DFT results

gaseous RuF(CO)4⁻ (singlet, anion of: tetracarbonylfluororuthenium) was studied in ωB97X-D3(BJ), where its largest C-Ru-F angle equals 180 degrees.